Simulation summary

According to r²SCAN+rVV10, vacancy-ordered double perovskite Cs2TcCl6 [Fm-3m] has a Bader volume averaged over Cs sites of 34.9 Å³, a Bader volume averaged over Tc sites of 12.3 Å³ and a Bader volume averaged over Cl sites of 29.8 Å³.
According to r2SCAN, tetragonal TaPd6Te [P4/mmm] has a Bader volume averaged over Ta sites of 12.7 Å³, a Bader volume averaged over Pd sites of 16.0 Å³ and a Bader volume averaged over Te sites of 20.8 Å³.